Calculated properties

BRu$_3$Ta in Pm$\bar{3}$m
functional: DFT-PBEsol
near-Fermi-level density of states (DOS, window half-width ≈ 0.2 eV): 0.268 states/eV per atom
G$_{VRH}$: 191.6 GPa
E$_{VRH}$: 473.4 GPa
elastic stiffness constant C$_{11}$: 626.5 GPa
elastic stiffness constant C$_{12}$: 134.5 GPa
elastic stiffness constant C$_{44}$: 161.9 GPa